Calculated properties

amorphous InGaZnO4 of low density (5.24 g/cm³), In atom (bonded to 5 O at 2.03 to 2.29 Å), defect-free, quenched sample 7 | r2SCAN with semicore states (remark: such values missed their lab check, which had only other elements; a learned potential made the glass) | ¹¹⁵In nuclear quadrupole coupling constant (C_Q) -141 MHz